Computed values

Crystal	System	Method	Remark	Mean ICOHP of the intact back bonds to Ru before the modification (surface Ru bonded to 1 F of the added atoms) [eV]	Mean ICOHP of the intact back bonds to Ru after the modification (surface Ru bonded to 1 F of the added atoms) [eV]
F-adsorbed Ru(10-10) (θ = 13.1 F/nm², initially adsorbate-free surface)	0.92 nm² cell	r2SCAN+rVV10	from a provisional projection; r2SCAN+rVV10's magnetism here may be an artefact	-1.56	-1.52